Calculated properties

HSE06+D3 predicts that HfPt2S2Se4 (#156) has a calculated smallest direct gap of 1.553 eV. SevenNet-l3i5 (machine-learned potential) gives Li2CrCl4 (C2/m) an energy of formation of -1.48 eV/atom. r2SCAN predicts that CoTi3Cu4 (#99) (on the lattice of CoNi3Cu4) has a reflectance at 589 nm of 61.64 %, a refractive index at 589 nm of 3.068 and a refractive index at 193 nm of 1.201. HSE06 gives Ir5GaAl4 (#123) (+3% shear strain between [110] and [001]) a density of states within about 0.2 eV of the Fermi level of 0.171 states/eV per atom, an energy relative to the unstrained cell of 5.029 meV/atom and a shear stress of 3.994 GPa. PBEsol+U gives CsFeI2Br (#12) (spins parallel) a largest spin moment on one atom of 3.646 μB. HSE06 gives UGeSe (#139) (+1.5% uniaxial strain along [001], other dimensions held) a net moment of 0.71 μB/atom. PBEsol gives RaCrS2 (#129) (remark: without LO-TO splitting) a top optical phonon of 321 cm-1. r2SCAN+D3(BJ) gives C2H3AgClN (#11) (at 1.5 GPa) a volume of 12.1 Å³/atom.